{"compound": "pristine (110) facet of rutile-phase GeO2", "system": "etch step *OH + *OH → *O + H2O(g) (H2O forming from OH and a neighbouring OH; once the site has reacted with 2 HF), lateral cell size: 1.07 nm²", "method": "r²SCAN+rVV10", "remark": "sensitive to the slab's thickness; charges from the smooth valence density", "QTAIM charge of the reacting H atom in the transition state [e]": 0.64}
{"compound": "S-covered TiN(100) at a coverage of 5.6 S atoms/nm², starting from the clean surface", "system": "in-plane supercell area: 0.71 nm2", "method": "r²SCAN+rVV10", "remark": "a rebuilt layer, which a real surface needn't reach", "mean net atomic charge (Bader) before modification, surface Ti that gains 1 added S neighbors [e]": 1.84, "mean net atomic charge (Bader) after modification, surface Ti with 1 added S neighbours [e]": 1.93, "pre-modification average Ti–N back-bond distance (bonds that remain unbroken) at surface Ti sites that bind 1 added S [angstrom]": 2.092, "d_bb(Ti–N), mean over intact back bonds, after modification, surface Ti bonded to 1 added S [angstrom]": 2.183}
{"compound": "exchange reaction Ti(CH3)Cl3(g) + SiH2I2(g) → TiCl3I(g) + SiH2ICH3(g)", "method": "transition-state theory with Eckart tunneling on PBE0-D3(BJ)//ωB97X-D3(BJ)", "remark": "not checked against measurements", "log₁₀[k_∞(100 °C)/(cm³ molec⁻¹ s⁻¹)]": -29.5, "log₁₀[k_∞(200 °C)/(cm³ molec⁻¹ s⁻¹)]": -26.8, "log₁₀[k_∞(300 °C)/(cm³ molec⁻¹ s⁻¹)]": -25.0, "log₁₀[k_∞(400 °C)/(cm³ molec⁻¹ s⁻¹)]": -23.7}
{"compound": "Gd_Hf defect at the head-to-tail 90° (011) domain wall in Pca21 Hf0.5Zr0.5O2", "system": "a twin that exchanges b and c, by the operation (a,c,b), cations ordered in planes that alternate along a, charge -1, defect at (0, 0, 0) of the non-polar parent's cell, one defect per 75 Å² of wall, wall moving with oxygen staying in its cation tetrahedron", "method": "LDA on r²SCAN+rVV10 geometries", "remark": "not checked against measurements", "barrier to domain-wall motion in the defect-free reference, same wall area [eV]": 0.088}
{"compound": "Ni", "space_group": "Fm-3m", "system": "(5 -1 1) surface, unreconstructed, vicinal to (100)", "method": "DFT (PBEsol)", "remark": "not checked against measurements", "specific surface energy [J/m2]": 2.75}
{"compound": "Nb at the Σ3 (111)[1-10] symmetric tilt grain boundary in fcc Cu", "system": "substituting for Cu on the boundary plane, one solute atom per 0.66 nm²", "method": "r2SCAN meta-GGA", "remark": "this method missed its lab check", "segregation energy relative to a substitutional site in bulk Cu (negative = favorable segregation) [eV]": 0.05}
{"compound": "bare RuAl(110)", "system": "ordered monolayer of the thiol C11H22S (R-SH → RS* + ½ H2, R = undec-10-enyl), 3.19 molecules per nm², 2 per cell", "method": "r²SCAN+rVV10 on rev-vdW-DF2 geometries", "remark": "not checked against measurements; r2SCAN+rVV10's magnetism here may be an artefact", "ΔE_rxn per molecule (vs uncoated surface + gas, negative if favourable) [eV]": -3.00, "work function of the unfunctionalized surface [eV]": 4.82}
{"compound": "zinc-blende GaP", "space_group": "F-43m", "system": "Ba on Ga's site", "method": "r²SCAN with HSE06 band edges", "remark": "not converged with the cell's size; this method missed its lab check", "(1+/0) thermodynamic transition level above the valence band edge [eV]": 0.44, "(1+/0) thermodynamic transition level below the conduction band edge [eV]": 1.82}
{"compound": "a Ga vacancy near the interface of pseudomorphic Al0.5Ga0.5N on GaN(0001)", "system": "1.0 Å into the GaN from interface 1, the Ga face, (0001), of GaN against Al0.5Ga0.5N, at a site bonded to 4 N", "method": "HSE06 hybrid DFT", "remark": "one site in one model; a metastable level; the defect moves or rebonds away from this site; a broken-symmetry spin state; this method missed its lab check; includes rebonding", "defect transition level above the valence band of GaN for charge +2 → +1, without lattice relaxation after the transition [eV]": 2.00, "E_relax after vertical transition (+2 → +1) [eV]": 1.15, "offset ΔQ of the potential energy minima in the configuration coordinate diagram, +2/+1 [amu^½ Å]": 11.9}
{"compound": "wurtzite GaN with 16.7% Zn and 16.7% Ti on the cation sublattice", "system": "(0001) film, -2% biaxial strain, one Ga32Zn8Ti8N48 SQS, lowest-barrier unconstrained switching path found, 48 f.u.", "method": "r²SCAN+rVV10", "transition-state cell volume normalized per cation site [Å³]": 22.98, "saddle-point c/a ratio": 1.706, "theoretical electronic band gap (at the transition state) [eV]": 1.39}
{"compound": "hydrolysis of the Si–Cl bond in Si(SiH3)3–Cl (a cluster model of halogen-etched silicon) in aqueous solution", "system": "2 additional explicit water molecules, pure water, associative mechanism", "method": "ωB97M-V/SMD//B3LYP-D4", "remark": "this method missed its lab check", "ΔG‡(25 °C, largest rise from reactants or any earlier minimum) [kJ/mol]": 30.8, "per-bond log10 TST rate (rate in s⁻¹) in water alone at T = 25 °C": 7.4}
{"compound": "GaSb", "space_group": "F-43m", "system": "Cu on Ga's site at the Sb core of the 90° Shockley partial, Burgers vector 1/6⟨112⟩, line along ⟨110⟩, glide plane (111), core structure: glide set, with the double-period reconstruction, one defect per 17.3 Å of line", "method": "r2SCAN meta-GGA", "shortest interatomic distance to Cu at the core in charge state -2 [angstrom]": 2.51, "net atomic charge of Cu at the dislocation core from Löwdin population analysis, charge state -2 [e]": 0.66, "distance of the lowest-energy site from the dislocation core centre, charge state -2 [angstrom]": 1.2, "excess Voronoi volume of its most stable site in the clean dislocation core, for charge state -2 [%]": 2.3}
{"compound": "cleavage of the Si–N bond in the silicon nitride model cluster Si(OH)3-NHSi(OH)3 by aqueous OH⁻ in the presence of N(CH3)4⁺", "system": "associative route in 1 M pre-associated etchant with 3 extra explicit solvent waters", "method": "LC-ωPBE-D3(BJ)/SMD//B3LYP-D4", "remark": "this method missed its lab check", "ΔG(separated reactants → reactant complex) at 25 °C [kJ/mol]": -26.9, "Gibbs free energy of the first transition state (Si-O bond formation and H transfer) relative to the separated reactants at 25 °C [kJ/mol]": 14.3, "Gibbs energy change from the separated reactants to the first intermediate (adduct) at 25 °C [kJ/mol]": 5.7, "relative free energy of the second transition structure (H transfer) at 25 °C, with the sum of the isolated reactants set to zero [kJ/mol]": 26.5, "Gibbs energy ΔG of the 2nd intermediate (addition complex) relative to the infinitely separated reactants at 25 °C [kJ/mol]": -23.8, "Gibbs free energy of TS3 (Si-N bond cleavage) relative to the separated reactants at 25 °C [kJ/mol]": -14.4}
{"compound": "the reaction CH3CH(CH3)OH* → CH3C(CH3)OH* + H* on Ru(0001) precovered with 3.1 Me-amd per nm²", "system": "1.59 nm² cell, Me-amd: N,N'-dimethylacetamidinate", "method": "RPBE//rev-vdW-DF2", "remark": "the barrier may be too high, as the path starts above the reactants' lowest state", "apparent activation energy relative to the gas-phase reactant [eV]": 3.67}
{"compound": "amorphous oxide of In and Ga in the atomic ratio 1:2", "system": "In atom (bonded to 6 O; 2.95 Å from the defect) at interstitial H (charge +1; as a hydroxyl; nearest metals Ga at 2.3 Å, In at 2.4 Å, In at 2.6 Å, Ga at 2.7 Å and In at 2.9 Å)", "method": "r2SCAN meta-GGA", "remark": "such values missed their lab check, which had only other elements; a learned potential made the glass", "¹¹⁵In nuclear quadrupole coupling constant (C_Q) [MHz]": 215, "quadrupolar asymmetry parameter η_Q": 0.33}
{"compound": "Si0.5Ge0.5(100), with OH on each dimer's Si and H on its Ge, on alternate sides of the row", "system": "etch step (*Ge)2(*GeH)Si(OH) + HBr(g) → (*Ge)2SiBr(OH) + *GeH2 (HBr breaking the Si-Ge dimer bond), at the Si that starts bonded to O at 1.66, Ge at 2.39, Ge at 2.39 and Ge at 2.46 Å, whose 2.46 Å bond breaks, 1.22 nm² cell", "method": "r²SCAN+rVV10", "remark": "its k-points omit Γ, so the gap may be too wide; one random arrangement of the alloy", "vacuum-referenced highest occupied eigenvalue of the slab prior to the step [eV]": -4.72, "position of the slab's lowest empty level prior to reaction, with the vacuum level set to zero [eV]": -3.23, "E_HOMO of the reacted slab (E_vac = 0, any gas product removed) [eV]": -4.92, "E_LUMO − E_vac of the slab (after the step, any gaseous product desorbed) [eV]": -3.40}